First-principles data

the formation of Sn(N(CH₃)₂)3(SiH₃) and SiH₃N(CH₃)₂ from Sn(N(CH₃)₂)4 and Si₂H₆ in the gas phase was studied in ωB97M-V//ωB97X-D3(BJ) (remark: not checked against measurements), where its enthalpic barrier at 298 K from infinitely separated reactants along the singlet reaction path equals 73.7 kJ/mol.